DFT results

[r2SCAN, with a whole hole] SO₂Cl₂ (sulfuryl dichloride) in #43, element: S, hole: whole: first-inflection energy of the sulfur K absorption edge with a full 1s core hole = 2476.5 eV, S K-edge first-peak energy with a full core hole = 2478.1 eV, full-core-hole (FCH) S 1s photoabsorption cross section at the lowest-energy peak = 0.498 Mb, S K-edge XAS energy at maximum intensity, E_max (FCH) = 2478.1 eV
[r2SCAN, with a whole hole] MgS₂O₆Cl₂ in #147, element: S, hole: whole: first-inflection energy of the sulfur K absorption edge with a full 1s core hole = 2477.6 eV, S K-edge first-peak energy with a full core hole = 2478.0 eV, full-core-hole (FCH) S 1s photoabsorption cross section at the lowest-energy peak = 0.321 Mb, S K-edge XAS energy at maximum intensity, E_max (FCH) = 2481.3 eV
[r2SCAN, with a whole hole] Cu₃GaS₄ (copper gallium sulfide) in #121, element: S, hole: whole: first-inflection energy of the sulfur K absorption edge with a full 1s core hole = 2469.0 eV, S K-edge first-peak energy with a full core hole = 2469.6 eV, full-core-hole (FCH) S 1s photoabsorption cross section at the lowest-energy peak = 0.033 Mb, S K-edge XAS energy at maximum intensity, E_max (FCH) = 2475.6 eV